DFT results

Compound & Symmetry & Case & Method & Lowest optical phonon at the zone centre (negative if imaginary) [cm⁻¹] \\
\hline
magnesium alanate & - & nanosheet & LDA & -273.2 \\
Ba2SrO3 & P-3m1 & - & PBEsol & 60.68 \\
ordered Cd0.5Hg0.5S0.5Se0.5 & P3m1 & +1.5% [11-20] uniaxial strain, lateral dimensions fixed & PBE & 29.37 \\
LuPtBi & P4_2/mmc & - & SevenNet-0 (machine-learned potential) & 56.79 \\